Simulation summary

1. Pd₂SnY (101̄0) surface (space group P6₃/mmc, no. 194), 11.8 Å film: r²SCAN N(E) within ~0.2 eV of EF 0.463 states/eV per atom
2. VMnAl2 (space group P4/mmm), neutral He interstitial, 32-atom cell: GGA-PBEsol (remark: doubtful: the cell isn't fully relaxed) N(E) within ~0.4 eV of EF 0.709 states/eV per atom, spin polarisation near the Fermi level -4.96 %, net spin magnetisation per cell 17.91 Bohr magnetons, largest on-site spin moment 2.321 Bohr magnetons